Computed values

trigonal LiIrO2 (P-3m1) / r2SCAN+D3(BJ)-ATM / electron band mass: 0.77 m_e
Y3LuCo4C4 (I-42m) / DFT-r2SCAN / volume: 14.9 Å³/atom
trigonal WRe3S6Te2 (P3m1) / rVV10 / magnetization M: 0.06 μ_B/atom
trigonal Zr2TiS2Se4 (P3m1) / DFT-HSE06 / calculated minimum direct band gap: 0.727 eV
triclinic WMoRuNi (P-1) / r2SCAN+rVV10 / volume: 13.7 Å³/atom
rhombohedral Lu2TeS (R3m) / DFT-PBEsol / volume: 22.1 Å³/atom
CuNiO2 (Pmmm) / DFT-PBEsol / calculated density: 7.181 g/cm³ / average nearest-neighbour interatomic distance: 2.072 Å / unit cell dimension a: 2.925 Å / length of lattice vector b: 2.936 Å / cell parameter along the c axis: 4.153 Å / average of the 6 shortest interatomic distances from the Cu site: 2.074 Å
hexagonal RbBaSb (P63/mmc) / GAM / B0: 17 GPa
rhombohedral CdZnTe2 (R3m) / TASK / calculated minimum direct band gap: 1.983 eV
monoclinic AgInTe2O8 (C2/m), +3% equibiaxial strain in (001) / PET-MAD-S 1.6 (machine-learned potential) (remark: doubtful: it relaxed to a cell whose proportions differ from the given one's by over 8%) / frequency of the lowest Γ-point optical mode (negative values denote imaginary frequencies): 52.42 cm^-1
Ba2LaTaO6 (R-3) / DFT-HSE06 / calculated E_gap: 5.19 eV
tetragonal SrPdAuAg (I-4m2) / DFT-r2SCAN / enthalpy of formation: -0.36 eV/atom
Cd6SeS3Te2 (C2) / DFT-HSE06 / volume: 29.1 Å³/atom
orthorhombic Li2CaCl2Br2 (Cmmm) / DFT-HSE06 (remark: without LO-TO splitting) / highest Γ-point phonon frequency: 310 cm^-1
trigonal HfTi3Al2 (P-3m1) / r2SCAN-L (remark: doubtful: it includes the strain energy of another functional's geometry) / enthalpy of formation: -0.33 eV/atom
monoclinic CaTl2I4 (C2/m), uniaxial strain ε = -2.4% along [010] / DFT-HSE06 / calculated minimum direct band gap: 3.559 eV
monoclinic Pb3Hg2Se3Te2 (Cm), keeping the Cd3Hg2Se3Te2 lattice / DFT-r2SCAN (remark: without LO-TO splitting) / highest Γ-point phonon frequency: 185 cm^-1
rhombohedral NiAuCu2 (R3m) / HISS (remark: doubtful) / magnetization M: 0.25 μ_B/atom
cubic TiAuNiAl (F-43m) / BEEF-vdW / enthalpy of formation: -0.43 eV/atom
MgCd3SeTe3 (C2), on the lattice of MgMn3SeTe3 / DFT-HSE06 / calculated E_gap: 1.92 eV
tetragonal TiIrRhSn (I-4m2) / HISS / calculated E_gap: 0.00 eV
tetragonal Cu3ZnGa2 (P4/mmm), keeping the Ir3ZnGa2 lattice / DFT-PBEsol / frequency of the lowest Γ-point optical mode (negative values denote imaginary frequencies): 64.60 cm^-1
trigonal Hf2MoSiC4 (P3m1) / optB88-vdW / enthalpy of formation: -0.06 eV/atom
tetragonal NiZnAl4 (I41/amd) / r2SCAN+rVV10 / volume: 15.9 Å³/atom
rhombohedral Sn2AsS (R-3m) / DFT-r2SCAN / volume: 23.9 Å³/atom
AgCd2InSe4 (I-42m) / PBEsol+D3(BJ) (remark: doubtful: the gap is so narrow that the bands may be crossed or inverted) / calculated E_gap: 0.10 eV
tetragonal SrAg2P4 (I4/mmm) / PET-MAD-S 1.6 (machine-learned potential) / frequency of the lowest Γ-point optical mode (negative values denote imaginary frequencies): 25.59 cm^-1
hexagonal SrHgSn (P63mc), uniaxial strain ε = -2% along [0001] / DFT-r2SCAN (remark: without LO-TO splitting) / highest Γ-point phonon frequency: 140 cm^-1
cubic PtPb2 (Fm-3m) / DFT-PBEsol / frequency of the lowest Γ-point optical mode (negative values denote imaginary frequencies): 95.39 cm^-1
monoclinic Cd3ZnS3Se (Pm) / MACE-MPA-0 (machine-learned potential) / enthalpy of formation: -0.67 eV/atom
tetragonal Al4SnSiS2 (I-4) / DFT-r2SCAN (remark: without LO-TO splitting) / highest Γ-point phonon frequency: 432 cm^-1
WMoPt2 (Pmm2) / PET-OMAD-S (machine-learned potential) / enthalpy of formation: -0.31 eV/atom